Simulation summary

Crystal & Symmetry & Case & Functional & Remark & Energy relative to the Pmm2 order [meV/atom] \\
\hline
O6Pb2SnZr & Fmm2 & - & r²SCAN & - & -13.60 \\
BaSrZr2O6 & Amm2 & - & rigid-ion Morse (force field) & doubtful & 0.293 \\
CHfNZr & Cm & - & r²SCAN & doubtful: it includes the strain energy of another functional's geometry & 12.94 \\
As4Mo3Ta & P-6m2 & - & SevenNet-l3i5 (machine-learned potential) & - & 7.706 \\
In3P2As & Imm2 & - & rSCAN & doubtful: it includes the strain energy of another functional's geometry & -1.257 \\
LiNbOS & Imm2 & - & GGA-PBE & - & -92.00 \\
ordered Ga0.75Al0.25As & Fmm2 & - & PW91 & doubtful: it includes the strain energy of another functional's geometry & 0.419 \\
In4PAs2Sb & Amm2 & - & GGA-PBE & - & 10.16 \\
In4P2AsSb & P-4m2 & - & GGA-PBE & - & 2.344 \\
ordered Sc0.5In0.5N & P4/mmm & - & PET-MAD-S 1.6 (machine-learned potential) & - & 13.50 \\
TlGaPAs & Ima2 & - & GGA-PBEsol & - & 0.408 \\
ordered In0.5Ga0.5As0.5Sb0.5 & Pm & - & PET-OMat-S (machine-learned potential) & - & 3.057 \\
ordered MoS1.5Se0.5 & Pmn2_1 & - & GFN1-xTB (tight binding) & doubtful: it relaxed to a cell whose proportions differ from the given one's by over 8% & -0.109 \\
ordered W0.5Mo1.5N & P-4m2 & 50% unlike-species pairs, P-4m2 ordering & rSCAN & doubtful: it includes the strain energy of another functional's geometry & -0.780 \\
ordered Ta0.25Nb0.75Sb & Fdd2 & - & GGA-PBE & - & -0.541 \\
ordered In0.25Ga0.25Al0.5N & Aem2 & - & GGA-PBEsol & - & 0.475 \\
Hf3ZrO8 & P-1 & - & HSE & doubtful: it includes the strain energy of another functional's geometry & -0.124 \\
ordered Ga0.5Al0.5P0.5Sb0.5 & Pm & - & optB88-vdW & doubtful: it includes the strain energy of another functional's geometry & -0.746 \\
ordered Cd0.5Zn0.5Se0.5Te0.5 & I-4m2 & - & SevenNet-0 (machine-learned potential) & - & 3.689 \\
ScBa2TaO6 & P4/mmm & P4/mmm order with 67% unlike pairs & r²SCAN & - & -37.69 \\
Ba2O6SnTi & P4/mmm & - & HSEsol & doubtful: it includes the strain energy of another functional's geometry & 3.145 \\
AlBiGaP & P1 & - & GGA-PBE & - & 8.858 \\
Sc2AlInN4 & Fmmm & - & GGA-PBE & doubtful: it includes the strain energy of another functional's geometry & 8.161 \\
In3Al3P3Sb2As & Aem2 & - & r²SCAN & - & -11.22 \\
CN3Nb4 & Pmn2_1 & - & GGA-PBEsol & doubtful: it includes the strain energy of another functional's geometry & 0.694 \\
ordered InSb0.5As0.5 & P-4m2 & 67% unlike-species pairs, P-4m2 ordering & HSEsol & doubtful: it includes the strain energy of another functional's geometry & 2.444 \\
Co2Ge2NiPtSi2 & I4mm & - & MACE-MPA-0 (machine-learned potential) & doubtful & 2.317 \\
Ga4PAs3 & Pc & - & GFN1-xTB (tight binding) & - & -0.256 \\
ordered GaAs0.25Sb0.75 & Fmm2 & 50% unlike-species pairs, Amm2 ordering & r²SCAN & - & -3.339 \\
ordered PbS0.25Se0.25Te0.5 & Pmmm & - & GGA-PBE & - & 30.09 \\
BaSrTi2O6 & P4/mmm & - & GGA-PBEsol & doubtful: the cells may differ in a second way, such as a distortion that only some of them made, so their differences needn't come from the stated change & 4.598 \\
Pb2ZrGeO6 & Amm2 & Amm2 order with 50% unlike pairs & HSEsol & doubtful: it includes the strain energy of another functional's geometry & 16.53 \\